Q: What does DFT-PBEsol give for Ge3Si3N8 (space group Pm)?
A: The mean distance from Si to its 4 nearest neighbours is 1.750 Å.